Computed values

compound; space group; case; method; r2SCAN resistivity of a square wire of width 8 nm at 300 K, including any spin-orbit correction [μΩ·cm]
Ti2MoGeC; Cmcm, orthorhombic; spin-orbit: if heavy; DFT-r2SCAN; 53.0
Y2GaAl5; Amm2, orthorhombic; spin-orbit: if heavy; DFT-r2SCAN; 16.4